Crystal & System & Method & Remark & Result \\
\hline
aqueous-phase acidic hydrolysis of the silicon–nitrogen bond by H$_{3}$O⁺ in silicon nitride modeled as the SiF$_{3}$-N(SiH$_{3}$)$_{2}$ cluster & 6 added explicit waters, c(etchant) = 1 mol/L, along the associative path & PBE0-D3(BJ)/SMD//B3LYP-D4 & this method missed its lab check; in ωB97M-V/SMD it lies below a neighboring minimum, so is no barrier from that side; probably too high, as the hydronium must stay beside the bond & Gibbs energy of the second transition state relative to the separated reactants (H transfer, 25 °C) 25.0 kJ/mol \\
aqueous reaction Si(OH)$_{3}$-CH$_{3}$ + H2O (Si–C cleavage, low-k organosilicate cluster model) & 6 explicit H2O added, in neat water, dissociative & ωB97M-V/SMD//B3LYP-D4 & this method missed its lab check; no saddle was found, so a constrained structure stands in for it & Gibbs energy of the second transition state relative to the separated reactants (Si-O forms, 25 °C) 132.0 kJ/mol \\